rev-vdW-DF2 gives the reaction RuCp(CO)* → Ru(Cp)* + CO* on Ru(0001) (remark: this method puts whole depositions too far uphill) a reaction energy (each species adsorbed separately) of -0.03 eV.
r2SCAN+rVV10 predicts that the reaction MoCl5 → MoCl4* + Cl* at a full inhibitor layer of tris(dimethylamino)(methyl)silane (bound by SiMe(NMe2)3 → SiC5H15N2* + C2H6N*; 1.3 per nm²) on bare Mo(110) surface (surface cell area 1.54 nm²) (remark: not checked against measurements; the inhibitors move aside, over an unknown barrier) has a reaction energy (from the separated reactants to the adsorbed products) of -3.05 eV.